Simulation summary

Crystal, Case, Theory, Remark, Result
a free-standing (001) film of 6 cation layers cut from antipolar orthorhombic (Pbca) HfO2, "indexed on a 10.0 × 5.2 × 5.0 Å cell, bare, doped with 1 Ti for Hf per 52 Å² cell, dopants in the outermost cation layer", r²SCAN on r²SCAN+rVV10 geometries, not checked against measurements, solution energy relative to rutile TiO₂ and monoclinic HfO₂ -0.715 eV per Ti; change in vacuum-level offset upon doping (face nearer the dopants minus far face) -0.55 eV
a free-standing (001) film of 6 cation layers cut from monoclinic (P21/c) Hf0.5Zr0.5O2, "Hf and Zr in alternate planes, 2×1 cell, bare, doped with 1 Ti for Hf per 53 Å² cell, dopants in the second cation layer at the face with the lower vacuum level before doping", r²SCAN on r²SCAN+rVV10 geometries, not checked against measurements, "solution energy relative to rutile TiO₂ and monoclinic HfO₂ 0.137 eV per Ti; doping-induced shift in the vacuum-level offset (high-E_vac side minus low-E_vac side, as assigned before doping) 0.00 eV"